Computed values

At the SevenNet-l3i5+D3(BJ) (machine-learned potential) level, the (010) surface of Sr2ZrSnO6 (P21/c) (5.8 Å film) shows a surface energy of 1.33 J/m^2.
At the r2SCAN level, a (010)-oriented Cu2CoSc3 surface (Cmmm) (20.2 Å thick) shows a work function φ of 3.60 eV.
At the r2SCAN level, a (110)-oriented Al4Fe5W surface (P4/mmm) (8.1 Å thick) shows a surface energy of 1.61 J/m^2.
According to HSE06, a (100)-oriented NiPt2Fe3 surface (C2/m) (19.2 Å thick) has a work function φ of 4.84 eV.
At the N12 level, the (110) surface of RuIr4Co3 (P4/mmm) (9.3 Å film) shows a N(E) within ~0.2 eV of EF of 1.646 states/eV per atom, an electron spin polarization in an energy window around EF of -18.09 % and a largest on-site spin moment of 1.400 μB.
At the HSE06 level, a slab model of the (110) surface of ZnAu2Mn (around 9 angstroms thick, outermost gold swapped out for platinum) shows a work function φ of 4.63 eV.
According to HSE12, SrPSe3 (P21/c) has a calculated minimum vertical band gap of 3.419 eV.
According to PBEsol, a (001)-oriented W6Ta5Ti surface (Immm) (6.8 Å thick) has a work function φ of 4.88 eV.
According to AM05, Ga substituting for In in Pd2Au3In (Fddd) (25% Ga) has a N(E) within ~0.4 eV of EF of 0.361 states/eV per atom.
At the PBEsol level, Fe2P-type Pd2Ge shows a bulk modulus B of 175 GPa.
According to PBEsol, neutral V_{Nb} (site 3 of 3) in Ir7Nb5 (Pmm2) (24-atom supercell, Ir-rich conditions) has an E_f of 2.23 eV.
At the PBEsol level, Cd substituting for Ga (site 1 of 5) in Ga5AlN5As (P3m1) (1 in 20) (remark: doubtful) shows a ΔE_sub of 1.59 eV.
At the OFR2 level, C_{N} in GaTi3N2 (P63/mmc) (1 out of 16) (remark: doubtful: it includes the strain energy of another functional's geometry) shows a ΔE_sub of 1.63 eV.
At the DD-PBE0 level, neutral Sr_{i} in Al4SrBaO8 (P-31m) (simulation box of 42 atoms) shows a calculated largest spacing between adjacent energy levels near the Fermi level of 6.159 eV and a calculated HOMO-LUMO gap of 1.633 eV.
According to PBEsol, neutral V_{Ga} in AlGa2InAs4 (Amm2) (simulation box of 64 atoms) has a calculated largest spacing between adjacent energy levels near the Fermi level of 0.281 eV and a calculated HOMO-LUMO gap of 0.000 eV.
According to HSE06, neutral V_{Ti} in Ti2ZrHf5N4 (P1) (simulation box of 36 atoms) has a N(E) within ~0.4 eV of EF of 0.371 states/eV per atom.